Simulation summary

Mg2Ti2WN5 (P63/mmc, #194) by r²SCAN -> mean imaginary relative permittivity ε″ due to interband transitions in the 800–2500 nm range 3.7, average C_abs/V of a small sphere in water (λ = 700–1350 nm) 6.5 μm² per μm³, average C_abs/V of a small sphere in water (λ = 400–700 nm) 9.7 μm² per μm³
B22P4S3 (C2/m) by r²SCAN -> net spin moment 0.0 μB/atom
LiNi2Al (I4/mmm, #139) by r²SCAN -> electrical resistivity at 300 K 4 μΩ-cm
Ti2Re3Al2 (I4/mmm, #139) by r²SCAN -> theoretical density 11.42 g/cm3, ΔE vs. competing phases 111 meV/atom, cohesive energy (E_coh) 5.96 eV/atom, density of states at the Fermi energy 0.87 per eV per atom
La2RhIrB2 (P21, #4) by r²SCAN -> net spin moment 0.0 μB/atom
PdPtP4 (P21/c, #14), (100) facet by r2SCAN+rVV10 -> E_surf 1.6 J/m^2
NiV2O6 (C2/m), (001) surface by r2SCAN+U -> E_vac − E_VBM 7.1 eV
Mg2BeP2 (P3m1, #156) by r2SCAN with independent particles and G0W0's gap, at 589 nm -> Δn at 589 nm (for hν < direct Eg) 0.326, refractive index at 589 nm (for photon energies below the direct gap) 3.02